SCAN0 predicts that TlSbTe2 [#166] (pressurized to 1.5 GPa) has a calculated band-gap energy of 0.74 eV. As measured, Xe (fcc, Fm-3m) has a band gap of 9.3 eV. GLLB-SC predicts that Xe [P63/mmc] has a calculated band-gap energy of 10.80 eV. SevenNet-0+D3(BJ) (machine-learned potential) gives In4Al2P5As [P3m1] a ΔH_f of -0.28 eV/atom. WC gives NaIF [#139] a volume per atom of 23.1 A^3/atom. GGA-PBEsol predicts that indium telluride (In7Te10) [#155] has a calculated direct gap E_g,dir of 0.852 eV. AK13 predicts that Nb12WO33 [C2] (+0.5% biaxial strain in the (100) plane) has a calculated band-gap energy of 2.49 eV. r²SCAN predicts that ScHg2AgSe2S2 [#1] has a ρ_calc of 6.035 g/cc, a mean nearest-neighbour distance of 2.527 Å, an a-axis lattice constant of 7.294 Å, a lattice parameter b of 7.306 Å, a c lattice constant of 8.496 Å and a mean distance d_avg of the 4 nearest atoms from the Sc site of 2.523 Å. SevenNet-0 (machine-learned potential) predicts that BaGeO3 [R-3m] (on the lattice of BaSiO3) has a G_Hill of 75.49 GPa, an aggregate Young's modulus Y (VRH) of 198.4 GPa, an elastic tensor component C11 of 269.1 GPa, an elastic tensor component C12 of 125.2 GPa, an elastic tensor component C13 of 115.2 GPa and an elastic tensor component C33 of 362.8 GPa.